Q: What does DFT (LDA) give for neutral Al on the N site (Al_N) (site 1 of 2) in Al2N3Ti5 (R-3m, no. 166) (40-atom supercell, referenced to the pure elements) (remark: doubtful: it includes the strain energy of another functional's geometry)?
A: The formation energy is 8.55 eV.

Q: What does DFT-r2SCAN give for a neutral S-site vacancy (V_S) (site 3 of 3) in Ba6S5Te (C2/m, no. 12) (36 atoms/cell)?
A: The average displacement of first-nearest-neighbor atoms away from the defect site is 0.120 angstrom and the maximum host-atom displacement Δr_max is 0.146 angstrom.